First-principles data

Task: estimate the TASK on r2SCAN geometries result for GaAs (F-43m) with Si replacing 1.56% of the As atoms (3.4×10²⁰ cm⁻³) (periodically repeated neutral dopants, lattice constants fixed at the undoped r2SCAN values, no SOC) (remark: not checked against measurements).
Answer: impurity potential seen by holes 0.20 eV from EV at a crystal momentum transfer of 0.48 Å⁻¹ (rms matrix element × V_cell) 57 eV Å³

Q: What does CCSD(T)//ωB97X-D3(BJ) give for the gas-phase ionizing electron–PtI4 collision yielding I + PtI3⁺ + 2e with the ion in a rearranged structure (remark: not checked against measurements; a ground state's spin is unsure)?
A: The thermodynamic energy threshold E_thr at 0 K is 9.69 eV.

Q: What does rev-vdW-DF2//r2SCAN+rVV10 give for the reaction O-H* + Ta(NMe2)5 → O-Ta(NMe2)4* + HNMe2 (first ligand exchange) on amorphous HfO2 with 6.7 OH/nm² (surface cell area 1.19 nm²) (remark: not checked against measurements; one patch of a glass that a learned potential made)?
A: The reaction energy with both reactants and products at infinite separation is -1.24 eV, the energy of reaction from isolated reactants to isolated products, at the best site identified is -1.79 eV, the reaction energy ΔE, separated reactants → adsorbed products (before desorption) is -1.35 eV and the desorption energy of the volatile product is 0.11 eV.

Q: What does ωB97M-V//r2SCAN+rVV10 give for the reaction N-H* + APTES → N-Si(OEt)2(C3H8N)* + EtOH (APTES = (3-aminopropyl)triethoxysilane) on NH2/NH-terminated amorphous Si3N4 (4.3 NH2/nm², 4.3 NH/nm²) (1.16 nm² surface unit cell) (remark: r2SCAN+rVV10 missed its lab check on barriers; a higher saddle may lie on the way; its edge-sharing tetrahedra may be unusually reactive; one patch of a glass that a learned potential made; the slab has a lower form)?
A: The ΔETS (vs. separated reactants) is 0.14 eV.

Task: estimate the DFT-r2SCAN result for an O atom (neighbours Ga at 1.92 Å (which has 5 O), In at 2.25 Å (5 O), In at 2.27 Å (5 O), In at 2.43 Å (6 O), In at 2.51 Å (6 O); 2.55 Å from the defect) at interstitial H (charge -1; as H on metal; nearest metals In at 2.1 Å, In at 2.2 Å, In at 2.2 Å, In at 2.9 Å and Zn at 2.9 Å) in amorphous In-Ga-Zn oxide (In:Ga:Zn = 5:1:6) (remark: such values missed their lab check; a learned potential made the glass; usually not the lowest form at this charge; the sign means little, as η is near 1).
Answer: oxygen-17 quadrupolar coupling C_Q 1.94 MHz and quadrupolar asymmetry 0.97

Q: What does transition-state theory on ωB97M-V//r2SCAN+rVV10 give for the reaction O-H* + Si(NCO)4 → O-Si(NCO)3* + HNCO on amorphous SiO2 with 4.1 OH/nm² (at a gas pressure of 10 Pa, in a 1.45 nm² simulation cell) (remark: r2SCAN+rVV10 missed its lab check on sticking probabilities; one patch of a glass that a learned potential made; the slab has a lower form)?
A: The log10(k_rev/s⁻¹) at 250 °C is -0.8 and the log10 of the reactive uptake coefficient at 250 °C is -10.9.

Task: estimate the harmonic transition-state theory on RPBE//rev-vdW-DF2 result for CHCHC(a) → CHCC(a) + H(a) on the Al-terminated (110) face of Al3Ti (remark: the surface itself rearranges; the saddle is mainly another motion than the bond's breaking).
Answer: base-10 logarithm of the forward reaction rate constant in s⁻¹ at 200 °C 0.7, base-10 logarithm of the forward reaction rate constant in s⁻¹ at 300 °C 2.9, base-10 logarithm of the forward reaction rate constant in s⁻¹ at 400 °C 4.4 and log10 kb (s⁻¹ per site, unit coverages) at 300 °C 3.9

Task: estimate the LAK on r2SCAN geometries result for a Ga atom (bonded to 6 O at 1.93 to 2.24 Å) in a-Ga2O3 (pristine structure from quench run 2) (remark: such values missed their lab check; a learned potential made the glass).
Answer: ⁷¹Ga quadrupolar coupling constant C_Q -10.2 MHz

Task: estimate the r2SCAN-D4//ωB97X-D3(BJ) result for gaseous S2 (name: disulfur) (remark: not checked against measurements).
Answer: first vertical ionization energy 9.62 eV, E(neutral) − E(anion) with both at the neutral equilibrium geometry 1.30 eV and VDE of the anion 1.62 eV

Q: What does harmonic transition-state theory on RPBE//rev-vdW-DF2 give for the conversion of surface-bound RuOF4 and SiH3 into surface-bound RuOF3 and SiH3F on Ru(0001) (remark: only an estimate, as no saddle converged; a reactant or product has no intact minimum)?
A: The log10(kf/s⁻¹) at 200 °C, per site at unit coverages is 7.1, the log10(kf/s⁻¹) at 300 °C, per site at unit coverages is 8.2 and the log10(kf/s⁻¹) at 400 °C, per site at unit coverages is 8.9.

Task: estimate the transition-state theory on RPBE with r2SCAN+rVV10's prefactor result for a single Cu self-adatom on Cu(110) under 3% biaxial tension (remark: not checked against measurements).
Answer: hopping rate per path in the easiest direction at 25 °C 2.6e+08 s⁻¹, hopping rate per path in the easiest direction at 100 °C 1.6e+09 s⁻¹, hopping rate per path in the easiest direction at 250 °C 1.3e+10 s⁻¹ and hopping rate per path in the easiest direction at 400 °C 4.1e+10 s⁻¹

Task: estimate the LAK on r2SCAN geometries result for an In atom (bonded to 6 O at 2.09 to 2.55 Å) in amorphous InGaZnO_x (In/Ga/Zn molar ratio 3/1/2) (pristine structure from quench run 4) (remark: such values missed their lab check, which had only other elements; a learned potential made the glass).
Answer: QCC C_Q for In-115 203 MHz

Q: What does HSE06 on r2SCAN geometries give for a Ga atom (bonded to 6 O at 1.90 to 2.27 Å) in amorphous In-Ga-Zn oxide (In:Ga:Zn = 2:1:1) (defect-free, quenched sample 3) (remark: such values missed their lab check; a learned potential made the glass)?
A: The ⁷¹Ga quadrupolar coupling constant C_Q is 10.2 MHz.

Q: What does r2SCAN+rVV10 give for HBr on mono-Cl-terminated Si(100)-(2×1), both dimer atoms carrying one Cl each (molecular adsorption, coverage 0.85 nm⁻²)?
A: The net Bader charge of the adsorbate is 0.00 e and the E_vac(after adsorption) − E_vac(before adsorption) is 0.21 eV.

Q: What does r2SCAN+rVV10//rev-vdW-DF2 give for the reaction MoCp(CO)2(NO)* → MoCp(CO)(NO)* + CO* on Mo(110) precovered with 11.4 O per nm² (1.75 nm² cell) (remark: the same calculation in rev-vdW-DF2 missed its lab check on clean surfaces' barriers; the layer has a lower arrangement that the search missed; the barrier may be too high, as the path starts above the reactants' lowest state; the layer rearranges into a higher form than its reference, and a lower one may exist; the clean surface's cell may differ in width)?
A: The ΔΔE_TS (covered − clean, each vs. gas phase) is 3.77 eV.

Q: What does ωB97M-V//ωB97X-D3(BJ) give for gaseous AlMe(OtBu) (name: (tert-butoxo)(methyl)aluminium)?
A: The ΔE_relax (cation, neutral geometry → cation geometry) is -0.90 eV and the energy of the relaxed anion relative to the anion at the neutral geometry is -0.27 eV.